Computed values

Within r²SCAN with HSE06 band edges, the Rh/In<sub>2</sub>AsP (110) interface (remark: this method failed a lab check: a barrier's change between two contacts on one III–V crystal; this method failed a lab check: a barrier's change between two nitrides or other such compounds on Si or Ge) is found to have an n-type SBH of 0.0406 eV and a p-type SBH of 0.710 eV.